Calculated properties

## O_i near the SiO2/Si0.75Ge0.25(001) interface, Si0.75Ge0.25 coherently strained to Si, 1.7 Å deep in Si0.75Ge0.25 from interface 1, bonded to 3 Si in the +2 charge state and to 2 Si in the 0 state
TASK results
remark: one site in one model; one charge is only metastable; the same calculation in HSE06 missed its lab check
E_t − E_v (+2/0), Si0.75Ge0.25: -1.09 eV